DFT results

DFT-PBEsol gives B2 NbRu (space group Pm-3m) (remark: doubtful: the cell is unstable against strain in DFT) an elastic modulus C11 of 161.2 GPa, an elastic modulus C12 of 304.4 GPa and an elastic modulus C44 of 79.22 GPa. CHGNet 0.3.0 (machine-learned potential) gives TiN (in the unit cell of HfN) an elastic modulus C11 of 94.44 GPa, an elastic modulus C12 of 170.9 GPa and an elastic modulus C44 of 60.13 GPa. PET-MAD-S 1.6 (machine-learned potential) predicts that SnZnSeTe (space group P3m1, No. 156) has an elastic modulus C11 of 51.58 GPa, an elastic modulus C12 of 22.41 GPa, an elastic modulus C13 of 18.30 GPa, an elastic modulus C33 of 37.91 GPa and an elastic modulus C44 of -2.41 GPa. Experiment gives Pd (Fm-3m) a C11 of 222.13 GPa (single crystal, 293 K, ultrasonic), a C12 of 177.1 GPa (single crystal, 293 K, ultrasonic) and a C44 of 71 GPa (single crystal). GFN1-xTB (tight binding) predicts that Pd has an elastic modulus C11 of 149.1 GPa, an elastic modulus C12 of 150.8 GPa and an elastic modulus C44 of 17.23 GPa. EAM (force field) predicts that purple plague (AuAl2) (space group Fm-3m) has an elastic modulus C11 of 48.80 GPa, an elastic modulus C12 of 72.59 GPa and an elastic modulus C44 of -35.83 GPa. vdW-DF-C09 predicts that TlRbH2 (space group P4/mmm, No. 123) (in the unit cell of CsRbH2) has an elastic modulus C11 of 36.54 GPa, an elastic modulus C12 of -4.00 GPa, an elastic modulus C13 of -5.67 GPa, an elastic modulus C33 of 42.82 GPa and an elastic modulus C44 of -1.73 GPa. DFT-r2SCAN predicts that δ-TiH2 (space group Fm-3m) (remark: doubtful: the cell is unstable against strain in DFT) has an elastic modulus C11 of 94.87 GPa, an elastic modulus C12 of 175.5 GPa and an elastic modulus C44 of -49.89 GPa. MACE-MPA-0 (machine-learned potential) predicts that ordered K1.5Li0.5CrO4 (space group P-3m1, No. 164) has an elastic modulus C11 of 50.21 GPa, an elastic modulus C12 of 36.12 GPa, an elastic modulus C13 of 8.94 GPa, an elastic modulus C33 of 83.00 GPa and an elastic modulus C44 of 6.80 GPa. SevenNet-l3i5 (machine-learned potential) predicts that bcc In has an elastic modulus C11 of 28.73 GPa, an elastic modulus C12 of 35.01 GPa and an elastic modulus C44 of -0.59 GPa. EAM (force field) predicts that NiAuCuAl (space group F-43m, No. 216) has an elastic modulus C11 of 79.90 GPa, an elastic modulus C12 of 95.36 GPa and an elastic modulus C44 of 52.92 GPa. MACE-MPA-0 (machine-learned potential) gives Au (space group Im-3m, No. 229) an elastic modulus C11 of 132.6 GPa, an elastic modulus C12 of 142.6 GPa and an elastic modulus C44 of 51.93 GPa. DFT (LDA) gives In2AlN2As (space group P3m1, No. 156) (remark: doubtful: the cell is unstable against strain in DFT) an elastic modulus C11 of 163.7 GPa, an elastic modulus C12 of 70.34 GPa, an elastic modulus C13 of 30.51 GPa, an elastic modulus C33 of 135.2 GPa and an elastic modulus C44 of -47.10 GPa. SevenNet-0 (machine-learned potential) gives Ca2CrO2Cl2 (space group I4/mmm, No. 139) (remark: not the ground state) an elastic modulus C11 of 98.77 GPa, an elastic modulus C12 of 60.79 GPa, an elastic modulus C13 of 25.90 GPa, an elastic modulus C33 of 57.48 GPa and an elastic modulus C44 of -15.00 GPa. MACE-MPA-0 (machine-learned potential) gives HgPbSe2 (space group P3m1, No. 156) (remark: doubtful: the cell is unstable against strain in DFT) an elastic modulus C11 of 35.12 GPa, an elastic modulus C12 of 20.08 GPa, an elastic modulus C13 of 22.38 GPa, an elastic modulus C33 of 33.69 GPa and an elastic modulus C44 of -2.58 GPa. PET-MAD-S 1.6 (machine-learned potential) predicts that WO2 (space group P4_2/mnm, No. 136) (in the unit cell of RuO2) has an elastic modulus C11 of 132.6 GPa, an elastic modulus C12 of 630.5 GPa, an elastic modulus C13 of 444.5 GPa, an elastic modulus C33 of 273.0 GPa and an elastic modulus C44 of -4.44 GPa. DFT-PBE predicts that BaClI (space group F-43m, No. 216) has an elastic modulus C11 of 39.68 GPa, an elastic modulus C12 of 13.78 GPa and an elastic modulus C44 of -2.28 GPa.